GGA-PBE gives LaRu3Si2 (P6/mmm) (+2% biaxial strain in the (10-10) plane, other dimensions held) a computed band gap of 0.00 eV. Experiment gives unstrained LaRu3Si2 (phase not stated) a band gap of 0 eV (a metal, no gap).
GGA-PBEsol predicts that HfZrNbN3 (I4mm) (+2% biaxial strain in the (001) plane) has a volume of 11.6 Å³ per atom.
rSCAN gives B2NP (R3m) (-0.8% biaxial strain in the (0001) plane) a computed band gap of 0.19 eV.
PET-OMat-S (machine-learned potential) gives Mn4CoPtNi2 (P4mm) (remark: without LO-TO splitting) a highest zone-center phonon of 275 cm⁻¹.